DFT results

PET-OMAD-S (machine-learned potential) predicts that MoHfSi (space group Pnma) has a volume of 16.2 Å³ per atom.